Simulation summary

dissociative electron attachment to gas-phase RuI(CO)$_3$ yielding I⁻ and Ru(CO)$_3$
functional: B2GP-PLYP-D3(BJ)//ωB97X-D3(BJ)
remark: not checked against measurements
thermodynamic energy threshold E$_{thr}$ at 0 K: -0.58 eV